B4 Er4 Ni13 (space group Cmmm); PBE; formation energy -0.40 eV/atom
ordered Sn₀.₂₅Ge₀.₇₅O₂ (space group Immm), +1.6% uniaxial strain along [010]; HSE06@PBE; computed band gap 2.91 eV
Co1 Fe1 Ni1 (space group Imm2), +1% uniaxial strain along [010]; EAM (force field); energy relative to the unstrained cell 0.296 meV/atom; uniaxial stress, positive in tension 0.861 GPa
As2 Ga6 P3 Sb1 (space group Cm); GFN1-xTB (tight binding); shear modulus (Hill average) 32.55 GPa; Young's modulus (Hill average) 83.17 GPa